DFT results

r²SCAN+U predicts that U2P3O12 [Cc, no. 9] has an average volume of uranium atoms by Bader partitioning of 16.7 Å³, an average volume of phosphorus atoms by Bader partitioning of 2.8 Å³ and an average volume of oxygen atoms by Bader partitioning of 17.8 Å³.
r2SCAN gives Ag3GeP7 [P21/m, no. 11] an average volume of silver atoms by Bader partitioning of 19.8 Å³, an average volume of germanium atoms by Bader partitioning of 17.3 Å³ and an average volume of phosphorus atoms by Bader partitioning of 19.2 Å³.
r2SCAN predicts that Nb3Ni5Sb5 [C2] has an average volume of niobium atoms by Bader partitioning of 14.9 Å³, an average volume of nickel atoms by Bader partitioning of 15.6 Å³ and an average volume of antimony atoms by Bader partitioning of 26.4 Å³.
r²SCAN+rVV10 predicts that NaCmTe2 [R-3m, no. 166] has an average volume of sodium atoms by Bader partitioning of 10.1 Å³, a mean atomic basin volume of curium from Bader analysis of 22.0 Å³ and an average volume of tellurium atoms by Bader partitioning of 48.2 Å³.
r²SCAN+U gives Ta2TiO6 [C2/m, no. 12] an average volume of titanium atoms by Bader partitioning of 8.9 Å³, an average volume of tantalum atoms by Bader partitioning of 9.4 Å³ and an average volume of oxygen atoms by Bader partitioning of 12.9 Å³.
r2SCAN gives ZrHfLa2P4 [P2/m, no. 10] an average volume of lanthanum atoms by Bader partitioning of 21.4 Å³, an average volume of hafnium atoms by Bader partitioning of 14.1 Å³, an average volume of zirconium atoms by Bader partitioning of 14.2 Å³ and an average volume of phosphorus atoms by Bader partitioning of 26.8 Å³.
r2SCAN predicts that AuCa3N [Pm-3m, no. 221] has an average volume of calcium atoms by Bader partitioning of 14.6 Å³, an average volume of gold atoms by Bader partitioning of 47.3 Å³ and an average volume of nitrogen atoms by Bader partitioning of 19.7 Å³.
r2SCAN predicts that YFe2Al2B [P4/mmm] has an average volume of yttrium atoms by Bader partitioning of 15.6 Å³, an average volume of iron atoms by Bader partitioning of 17.1 Å³, an average volume of aluminum atoms by Bader partitioning of 13.6 Å³ and an average volume of boron atoms by Bader partitioning of 11.0 Å³.
r²SCAN+rVV10 gives IrCr2Te6 [C2/m, no. 12] an average volume of chromium atoms by Bader partitioning of 12.1 Å³, an average volume of iridium atoms by Bader partitioning of 20.1 Å³ and an average volume of tellurium atoms by Bader partitioning of 31.0 Å³.
r2SCAN gives BiCuOS [C2221] an average volume of bismuth atoms by Bader partitioning of 18.8 Å³, an average volume of copper atoms by Bader partitioning of 19.3 Å³, an average volume of oxygen atoms by Bader partitioning of 12.4 Å³ and an average volume of sulfur atoms by Bader partitioning of 26.2 Å³.
r2SCAN predicts that HfTiPd [P4/nmm] has an average volume of hafnium atoms by Bader partitioning of 16.9 Å³, an average volume of titanium atoms by Bader partitioning of 13.0 Å³ and an average volume of palladium atoms by Bader partitioning of 22.0 Å³.
r²SCAN+U gives CoMgSi2O6 orthopyroxene an average volume of magnesium atoms by Bader partitioning of 4.5 Å³, an average volume of cobalt atoms by Bader partitioning of 10.1 Å³, an average volume of silicon atoms by Bader partitioning of 2.8 Å³ and an average volume of oxygen atoms by Bader partitioning of 14.1 Å³.